Calculations on Al-substituting Ni at the [001] symmetric tilt Σ5 (310) grain boundary in CsCl-type RhAl (one solute atom per 0.84 nm²) with DFT (PBEsol) (remark: not checked against measurements) yield a solute binding energy at the most stable site relative to a substitutional site in bulk RhAl, negative if bound of -0.35 eV. Calculations on titanium substituted for aluminum at the coincidence interface of RhAl(110) and oxygen-terminated alpha-quartz SiO2(0001) (one solute atom per 1.25 nm², matched at 10:6 surface cells, rotated by 0°, SiO2 strained by 0.9% and -1.1%) with r2SCAN meta-GGA (remark: not checked against measurements; an idealized interface, with no sites tried inside the SiO2; the partner has distorted) yield a solute binding energy at the most stable site relative to a substitutional site in bulk RhAl, negative if bound of -0.88 eV.